First-principles data

Calculations on Cd substituting for Ge in Cr3Ge (Pm-3n) (1 in 8) with r2SCAN+SOC yield a ΔE_sub of 3.01 eV.
Calculations on a Sn atom occupying a Sb lattice site in Nb3Sb2Te5 (I-43m, No. 217) (1 out of 8) with PET-OMat-S+D3(BJ) (machine-learned potential) yield a ΔE_sub of 0.15 eV.
Calculations on a Sb atom occupying a Cu lattice site in orthorhombic CuGeO3 (Pmma, No. 51) (1 out of 8) with BEEF-vdW (remark: not the ground state; doubtful: it includes the strain energy of another functional's geometry) yield a ΔE_sub of -1.34 eV.
With LAK, we obtain for a Sb atom occupying a Te lattice site in K2TeS3 (P2_1/c, No. 14) (1 out of 4) (remark: doubtful: it includes the strain energy of another functional's geometry) a ΔE_sub of 0.03 eV.
With PET-OMat-S (machine-learned potential), we obtain for a Mn atom occupying a Nb lattice site in NbFe4Rh (F-43m, No. 216) (1 out of 4) a ΔE_sub of 1.34 eV.
Calculations on a Gd atom occupying a U lattice site in Cs2UBr6 (Fm-3m, No. 225) (1 out of 4) with PET-OMat-S (machine-learned potential) yield a ΔE_sub of -1.72 eV.
Calculations on a Ru atom occupying a Sn lattice site in Sn6SiO8 (I-4m2, No. 119) (1 out of 12) with HSE06 (remark: doubtful: it includes the strain energy of another functional's geometry) yield a ΔE_sub of 3.26 eV.
Calculations on a Sb atom occupying a Sn lattice site (site 2 of 2) in TiPd12Sn3 (P4/mmm, No. 123) (1 out of 6) with r2SCAN yield a ΔE_sub of 0.52 eV.
With r2SCAN, we obtain for Ge substituting for Ga in Ti3GaCN (P-3m1) (1 in 8) a ΔE_sub of -0.13 eV.
With HSE06, we obtain for a Se atom occupying an I lattice site in Na2TcI6 (R-3, No. 148) (1 out of 24) (remark: doubtful: it includes the strain energy of another functional's geometry) a ΔE_sub of -0.66 eV.
Calculations on Cd substituting for Ge in kesterite Cu2ZnGeS4 (I-4) (1 in 4) with r2SCAN yield a ΔE_sub of 0.49 eV.
With PBEsol, we obtain for a Zn atom occupying a Mn lattice site (next to 4 Co and 4 Mn) in Mn2CoAl (F-43m, No. 216) (1 out of 16) (remark: doubtful) a ΔE_sub of 0.77 eV.
Calculations on Pb substituting for Ga in Pd4Ga3Ge (R3) (1 in 12) with PBEsol yield a ΔE_sub of 1.74 eV.
Calculations on a B atom occupying an O lattice site in CaRh3O4 (Pm-3n, No. 223) (1 out of 16) with PBEsol yield a ΔE_sub of 3.36 eV.
Calculations on a Cd atom occupying an In lattice site (site 1 of 5) in In7GaAs7Sb (Cm, No. 8) (1 out of 14) with SCAN+rVV10 (remark: doubtful: it includes the strain energy of another functional's geometry) yield a ΔE_sub of 0.77 eV.
With WC, we obtain for a Cd atom occupying a Hg lattice site (site 4 of 4) in Hg4STe3 (R3m, No. 160) (1 out of 16) (remark: doubtful: it includes the strain energy of another functional's geometry) a ΔE_sub of -0.40 eV.
Calculations on Sb substituting for Se (site 4 of 6) in Hf3TiS2Se6 (P3m1) (1 in 18) with optB88-vdW (remark: doubtful: it includes the strain energy of another functional's geometry) yield a ΔE_sub of 2.67 eV.
With r2SCAN, we obtain for an Ac atom occupying a Ba lattice site in BaY2O4 (Cmcm, No. 63) (1 out of 4) a ΔE_sub of 0.03 eV.
Calculations on Sb substituting for Se (next to 1 Cd and 3 Hg) in Cd2HgSSe2 (P3m1) (1 in 8) with r2SCAN+D3(BJ)-ATM yield a ΔE_sub of 1.53 eV.
Calculations on a Hg atom occupying an Al lattice site (next to 3 Al and 5 Au) in Sr2Au5Al5 (Pmmm, No. 47) (1 out of 10) with r2SCAN-L (remark: doubtful: it includes the strain energy of another functional's geometry) yield a ΔE_sub of 0.74 eV.
With HSE06, we obtain for an Ag atom occupying a Sr lattice site (8-fold site) in Sr3Sn2O7 (Cmcm, No. 63) (1 out of 6) (remark: doubtful: it includes the strain energy of another functional's geometry) a ΔE_sub of 7.39 eV.
Calculations on a Cu atom occupying an Ir lattice site (next to 8 Ir and 4 Ru) in RuIr3 (P4/mmm, No. 123) (1 out of 24) with r2SCAN yield a ΔE_sub of 0.70 eV.
With PBEsol, we obtain for a Sn atom occupying a Fe lattice site in MnFe2Si (Fm-3m, No. 225) (1 out of 16) (remark: doubtful) a ΔE_sub of 3.83 eV.
With PBEsol, we obtain for a Bi atom occupying an As lattice site in BaRh2GaAs (I4mm, No. 107) (1 out of 5) a ΔE_sub of 1.41 eV.